Task: estimate the r2SCAN + harmonic transition-state theory result for a regular Si-Si bond near the interface of SiO2 on relaxed Si0.25Ge0.75(001) (0.7 Å into the Si0.25Ge0.75 from interface 2, total charge +1, reaction: Si-H-Si → Si-Si + H on a nearby anion) (remark: one path at one site in one model; the products have a lower arrangement; only H's modes are counted; no tunnelling; not checked against measurements).
Answer: hydrogen/deuterium rate ratio of the back reaction at 125 °C 4.6 and hydrogen/deuterium rate ratio of the back reaction at 400 °C 2.5

Task: estimate the PBE0-D3(BJ)/SMD//B3LYP-D4 result for the wet-chemical oxidation of the silicon–tin bond in SiF3–SnH3 (SiGeSn cluster model) by aqueous peracetic acid (explicit solvation by 3 extra waters, 1 molar etchant, oxidation in more than one elementary step) (remark: this method missed its lab check).
Answer: Gibbs free energy of activation ΔG‡ at 25 °C for the greatest climb from the reactants or any previously reached minimum 34.3 kJ/mol and log10(k_Eyring/s⁻¹) per bond at 25 °C with 1 mol/L etchant 6.8

Task: estimate the scalar-relativistic r2SCAN result for a pair of neutral H and Si atoms in vacuum (lowest-energy state found, separate α and β spatial orbitals).
Answer: 2M_S at R = 0.05 Å 3, 2M_S at R = 0.07 Å 3, 2M_S at R = 0.1 Å 3, 2M_S at R = 0.125 Å 3, 2M_S at R = 0.15 Å 3 and 2M_S at R = 0.2 Å 3

Q: What does r2SCAN+rVV10 give for a freestanding HfO2 membrane with (-111) faces and 6 cation layers, derived from the monoclinic P21/c polymorph (bare, doped with 1 Zr for Hf per 44 Å² cell, dopants in the second cation layer) (remark: not checked against measurements)?
A: The solution energy (taking up monoclinic ZrO2 and giving off monoclinic HfO2) is 0.004 eV per Zr and the change in the vacuum level difference across the slab relative to the undoped slab (surface closer to the dopants minus surface farther away) is -0.03 eV.

Q: What does PBEsol at r2SCAN's lattice give for the H–Al complex (H(i)–Al(Si)) in Si (defect charge 0, Cs point symmetry)?
A: The H–Si bond length at the defect (64-site supercell, single k-point) is 1.569 Å and the Al–H bond length at the defect (64-site supercell, single k-point) is 1.715 Å.

Q: What does LAK on r2SCAN geometries give for an O atom (neighbours Ga at 1.83 Å (which has 4 O), In at 2.10 Å (4 O), In at 2.19 Å (4 O); 2.53 Å from the defect) at interstitial H (charge -1; as H on metal; nearest metals Ga at 1.7 Å, In at 2.0 Å, In at 2.7 Å, Ga at 3.1 Å and Ga at 3.1 Å) in amorphous InGaZnO4 generated with a cooling rate of 270 K/ps (remark: such values missed their lab check; a learned potential made the glass; usually not the lowest form at this charge)?
A: The ¹⁷O quadrupolar coupling constant C_Q is 4.82 MHz and the electric field gradient asymmetry parameter is 0.19.

Task: estimate the transition-state theory on rev-vdW-DF2//r2SCAN+rVV10 result for the reaction O-SiMe(OMe)2* + H2O → O-SiMe(OH)(OMe)* + MeOH (co-reactant's ligand exchange; following O-H* + SiMe(OMe)3 → O-SiMe(OMe)2* + MeOH; the grafted Si is bonded to one O of the surface) on amorphous SiO2 with a surface OH concentration of 4.1 per nm² (1.45 nm² surface cell) (remark: r2SCAN+rVV10 missed its lab check on barriers; one patch of a glass that a learned potential made).
Answer: log10 of the rate in s⁻¹ per unoccupied site for gas-phase reactant at 1 Torr crossing the barrier at 100 °C -7.4, log10 of the rate in s⁻¹ per unoccupied site for gas-phase reactant at 1 Torr crossing the barrier at 200 °C -5.7, log10 of the rate in s⁻¹ per unoccupied site for gas-phase reactant at 1 Torr crossing the barrier at 300 °C -4.6, log10 of the rate in s⁻¹ per unoccupied site for gas-phase reactant at 1 Torr crossing the barrier at 400 °C -3.7, log10[k(100 °C)/s⁻¹], starting from the adsorbed state -2.5 and log10[k(200 °C)/s⁻¹], starting from the adsorbed state 0.4

Q: What does r2SCAN on HSE06 geometries give for the O–Si complex (O(i)–Si(Ga)) in beta-Ga2O3 (charge 0, spin 1/2, on the Ga site with 4 O at a mean 1.84 Å, about C1 symmetry, nucleus: O with 1 Si at 1.70 Å, part of the defect and with the most spin) (remark: this charge is never the stable one)?
A: The ¹⁷O quadrupolar coupling constant CQ is -8.36 MHz and the integrated spin magnetization in the atom's Voronoi volume is 0.627 electrons.

Task: estimate the PBEsol result for the Σ17 (334)[1-10] symmetric tilt grain boundary in fcc Al (remark: the same calculation in r2SCAN missed its lab check).
Answer: specific grain boundary energy 0.430 J/m²

Task: estimate the r2SCAN result for V_O in TiN(001)/m-HfO2(010)/TiN(001) with 3.7×10¹⁴ cm⁻² extra O (N = 9.4×10¹³ cm⁻², m-HfO2 site coordinated to 4 Hf, 7.0 Å from the electrode's outermost plane at interface 2) (remark: one site in one model; the defect moves or rebonds away from this site; includes another atom's leaving its site; only metastable here; includes a wider rearrangement of the stack; not checked against measurements).
Answer: formation energy with the electron reservoir at the electrode Fermi level and O2 molecules as the atomic reservoir 4.00 eV, E_scav of this O onto an interior N site of the electrode, that N pushed towards or into the interface (negative = favourable) 4.92 eV, O scavenging energy, site to pre-existing electrode N vacancy (negative if favorable) -0.34 eV and energy to move O from this site to the nearer interface (negative if favorable) 1.65 eV

Task: estimate the r2SCAN result for an O-vacancy defect near the SiO2/Si(001) interface, structure 3 (site in the amorphous SiO2 film, 5.6 Å off interface 1, CN = 2 (Si)) (remark: one site in one model; one charge is only metastable; not converged with the cell's size; the same calculation in HSE06 missed its lab check).
Answer: E(+2/+1) − EV, with EV of Si -0.23 eV and E(+1/0) − EV, with EV of Si -1.95 eV

Task: estimate the r2SCAN+rVV10//rev-vdW-DF2 result for cubic CoP3 in Im-3 (remark: not checked against measurements).
Answer: formation enthalpy at 298 K including harmonic vibrational contributions, with solid Co and black phosphorus as reference states -0.529 eV per atom

Task: estimate the optB88-vdW//rev-vdW-DF2 result for HCO* dissociation to CO* + H* on the (110) face of the γ phase of TiAl, Al-terminated (remark: the same calculation in rev-vdW-DF2 missed its lab check).
Answer: activation energy from the adsorbed reactant 0.65 eV

Q: What does RPBE//rev-vdW-DF2 give for MoOCl4 on the Si-terminated (110) surface of Mo3Si (remark: the same calculation in rev-vdW-DF2 missed its lab check)?
A: The adsorbate binding energy (negative = attractive) is -1.64 eV and the formation energy referenced to solid Mo and gas-phase HCl, H2O and H2 is -2.32 eV.

Task: estimate the RPBE//rev-vdW-DF2 result for NO on Ru(10-11) (remark: the same calculation in rev-vdW-DF2 missed its lab check on binding energies).
Answer: ΔG of adsorption at 200 °C and a pressure of 10 Pa, harmonic adsorbate model -0.88 eV, ΔG of adsorption at 300 °C and a pressure of 10 Pa, harmonic adsorbate model -0.62 eV and ΔG of adsorption at 400 °C and a pressure of 10 Pa, harmonic adsorbate model -0.36 eV

Task: estimate the transition-state theory on ωB97M-V//r2SCAN+rVV10 result for the reaction HfCp(OMe)3 → HfC8H14O3(H)* (in which the surface's O-H bond parts, with what it took from the surface in brackets; HfCp(OMe)3 = (cyclopentadienyl)trimethoxohafnium) on amorphous Ta2O5 with 4.7 OH per nm² (1.27 nm² cell, gas at 10 Pa) (remark: r2SCAN+rVV10 missed its lab check on sticking probabilities; from a constrained structure, not a true saddle; includes a rearrangement of the surface; one patch of a glass that a learned potential made; the product can fall back, so it assumes a further step that takes 1 s; the slab has a lower form; with estimated vibrations).
Answer: base-10 logarithm of the per-site net rate in s⁻¹ at 150 °C, assuming no competing reactions 0.3, base-10 logarithm of the per-site net rate in s⁻¹ at 250 °C, assuming no competing reactions 0.4, base-10 logarithm of the per-site net rate in s⁻¹ at 350 °C, assuming no competing reactions -0.9 and base-10 logarithm of the per-site net rate in s⁻¹ at 450 °C, assuming no competing reactions -3.5

Task: estimate the RPBE result for Mn substituting for Sc at the Σ3 (112)[1-10] symmetric tilt grain boundary in L12 Al3Sc (one solute atom per 1.64 nm²) (remark: not checked against measurements; the cut leaves faces that lie above the crystal's plain ones).
Answer: change in ideal work of separation per segregant atom, Rice-Wang thermodynamic model, segregant at its most favourable site on either fracture surface (negative if embrittling) -0.26 eV

Task: estimate the LDA result for tetragonal (P42/nmc) HfO2:La with La at a cation-site fraction of 6.25% and compensating V_O at an O-site fraction of 1.56% (epitaxially strained to the (001) plane of the polar phase at -3% biaxial strain, in its own lowest-energy orientation, single Hf30La2O63 SQS) (remark: not checked against measurements; the tetragonal cell is distorted, and is tetragonal only on average).
Answer: average high-frequency dielectric constant ε∞ 5.20

Q: What does r2SCAN+rVV10 give for an adatom of Mo on free-standing monolayer 2H-MoTe2 (remark: the same atoms are lower as another defect; not checked against measurements)?
A: The zero-charge defect formation energy, bcc molybdenum metal reservoir is 4.94 eV, the formation energy of the neutral defect under Mo-rich conditions is 4.94 eV and the formation energy of the neutral defect under Te-rich conditions is 5.61 eV.

Q: What does r2SCAN give for a vanadium-on-Zr substitution in rhombohedral Pb2ZrTiO6 in R3m?
A: The Bader charge of the V atom in charge state +1 is 2.31 e, the Bader charge of the V atom in charge state 0 is 2.14 e, the Bader charge of the V atom in charge state -1 is 1.93 e and the Bader charge of the V atom in charge state -2 is 1.67 e.

Task: estimate the ωB97M-V//r2SCAN+rVV10 result for the etch reaction CaF2(s) + CH4(g) → CaF(CH3)(g) + HF(g) of bulk crystalline CaF2 in Fm-3m (remark: only r2SCAN+rVV10 has a lab check's verdict).
Answer: net reaction energy per atom removed 7.26 eV

Q: What does r2SCAN+rVV10 give for t-phase (P42/nmc) ZrO2 with Ge dopants on 6.25% of cation sites and non-charge-compensating vacancies on 1.56% of O sites (zero stress, one Zr30Ge2O63 special quasirandom structure (SQS))?
A: The mass per unit volume is 6.023 g/cm³ and the effective frequency of the polar phonons is 233 1/cm.

Q: What does r2SCAN give for a Mg-on-Hf substitution (Mg(Hf)) in monoclinic HfO2 in P21/c (overall spin moment 0 μB when the defect charge is 0, 1 μB when it is -1) (remark: one charge is never the lowest (negative U); this method missed its lab check)?
A: The (0/-) charge transition level above the VBM is 0.57 eV and the (0/-) charge transition level below the CBM is 4.01 eV.

Q: What does ωB97M-V/C-PCM//B3LYP-D4 give for the wet-etch step in which aqueous F⁻ breaks the Sn-O bond of the SnO2 cluster model Sn(OH)3-OSn(OH)3 (3 additional explicit water molecules, 1 M etchant, pathway in which the metal first binds the incoming group) (remark: this method missed its lab check; another path, with a much lower barrier, may be taken instead; the metal has fewer neighbors than in many solids, so may react far more easily than its film; the metal may hold too few waters; ωB97M-V's barriers on metals are below measured ones; forms with a further bridge, which can be much lower, were left out)?
A: The Gibbs free energy of activation ΔG‡ at 25 °C for the greatest climb from the reactants or any previously reached minimum is 42.6 kJ/mol and the log10(k_Eyring/s⁻¹) per bond at 25 °C with 1 mol/L etchant is 5.3.

Q: What does transition-state theory on optB88-vdW//r2SCAN+rVV10 give for MoCl5 adsorbed on a full inhibitor layer of 1-hexyne (bound by BuCCH → C6H9* + ½ H2; 5.6 per nm²) on clean (100) surface of TiN (1.78 nm² supercell) (remark: not checked against measurements; it binds more strongly between the inhibitors; the adsorbed precursor is ionized, so this holds only at about one per cell; with estimated vibrations)?
A: The Arrhenius activation energy for molecular desorption (400 °C) is 1.06 eV, the log10 of the first-order rate constant for molecular desorption in s⁻¹ at 250 °C is 6.6, the log10 of the first-order rate constant for molecular desorption in s⁻¹ at 400 °C is 8.9 and the log10 of the first-order rate constant for molecular desorption in s⁻¹ at 550 °C is 10.3.

Task: estimate the transition-state theory on HSE06-D3(BJ)//r2SCAN+rVV10 result for the reaction GeH4(g) → GeH3* + H* (dissociative adsorption; GeH3 goes to the Ge atom and H to the Si atom) at neighbouring atoms of two dimers in one row (bare Si and bare Ge) on bare Si(001)-2×1 surface (2.36 nm² surface cell) (remark: r2SCAN+rVV10 missed its lab check on barriers; a state with two lone dangling bonds may have a lower, spin-polarized form).
Answer: log10[k(800 °C)/s⁻¹], starting from the adsorbed state 9.6 and log10[k(1000 °C)/s⁻¹], starting from the adsorbed state 10.1

Q: What does r2SCAN+rVV10 give for an SnS-type monolayer of SnTe (at +2% biaxial strain, relaxed from a polar start) (remark: not checked against measurements)?
A: The 2D stress in the armchair direction (tensile positive) is 0.67 N/m and the σ_zigzag (2D, tension positive) is 1.09 N/m.

Q: What does PBEsol + Boltzmann transport give for fcc Cu(111) roughened by a two-layer-high mound of about one monolayer of its own atoms (89 Å² surface cell) (remark: the same calculation in r2SCAN missed its lab check)?
A: The diffuse scattering fraction 1 - p (0 for specular scattering) is 0.821 and the thickness-normalised excess resistivity Δρ·d for one surface of a thick film is 9.48 μΩ cm nm.

Q: What does RPBE ΔSCF on r2SCAN+rVV10 geometries give for a C atom (in C2H5Zn; bonded to 3 H and C) of reacted ZnEt2 (split into C2H5Zn (on Ir) and C2H5 (on Ir)) on bare Ir(111) (coverage 0.98 per nm²) (remark: its lab check passed, but had no case like this; other products may be lower)?
A: The binding energy Eb of the carbon 1s level with respect to the Fermi energy after calibration to one experimental line is 283.82 eV.

Task: estimate the HSE06 result for the C_S–V_S complex with the vacancy across the layer in free-standing monolayer 2H-WS2 (remark: such values missed their lab check).
Answer: (+/0) charge transition level above the VBM -0.21 eV, (+/0) charge transition level below the CBM 2.57 eV, vacuum-aligned ε(+1/0) -6.33 eV, (0/-) charge transition level above the VBM 1.94 eV, (0/-) charge transition level below the CBM 0.42 eV and vacuum-aligned ε(0/-1) -4.17 eV

Q: What does r2SCAN with HSE06 band edges + a polaron self-interaction correction give for the Cl interstitial (Cl(i)) in cubic Y2O3 (remark: a lower state may be missing; the guest may have taken a host atom's site; a charge may not be stable)?
A: The ZPL energy for electron capture by the 0 charge state is 3.97 eV, the relaxation energy E_rel (electron capture, initial charge 0) is 1.43 eV, the mean phonon energy ħω for electron capture at q = 0 is 62 meV, the lower-bound Huang-Rhys factor for capture of an electron by the defect with charge 0 is 23.3, the classical barrier for electron capture by multiphonon emission at a center of charge 0 is 1.12 eV and the full width at half maximum of the emission band at 300 K for electron capture at charge 0 is 0.77 eV.

Task: estimate the B3LYP-D4/C-PCM result for the third transition state in the aqueous cleavage of the Si-N bond of Si(SiH3)(NH2)2-NHSiH3 (a cluster model of silicon-rich nitride) by HF with H3O⁺ (3 further explicit waters, etchant at 1 mol/L, its parts already together, associative path; at this point: H transfer).
Answer: Si–N_LG distance (LG: leaving group) 1.826 Å and magnitude of the imaginary wavenumber 532 1/cm